When Sc₆Ru₅Sn(001) (Immm, no. 71) (film thickness 13.5 Å) is calculated with r2SCAN, the WF is 3.94 eV. We ran WC on Au₂Ag(100) (Cmcm, no. 63) (film thickness 6.1 Å) and found that its calculated energy band gap is 0.00 eV. When gallium incorporated on the boron sublattice (Ga_B) in BaIr₂BP (I4mm, no. 107) (on 1 of 5 sublattice sites) is calculated with TM (remark: doubtful: it includes the strain energy of another functional's geometry), the substitution energy is -0.22 eV. When platinum incorporated on the nickel sublattice (Pt_Ni) in PdCo₂NiGe₂ (P3m1, no. 156) (on 1 of 6 sublattice sites) is calculated with r2SCAN (remark: doubtful: the cells may differ in a second way, such as a distortion that only some of them made, so their differences needn't come from the stated change), the N(E) within ~0.4 eV of E_F is 0.488 states/eV per atom, the near-E_F spin polarization is -31.72 %, the total magnetic moment per cell is 16.35 Bohr magnetons and the largest local magnetic moment (spin contribution) is 1.692 Bohr magnetons.